First-principles data

formula, space group, functional, energy above the convex hull of competing phases [meV/atom]
cubic PaPtIn, F-43m, DFT-r2SCAN, 48
tetragonal LiSbS2, P4_12_12, r2SCAN+rVV10, 14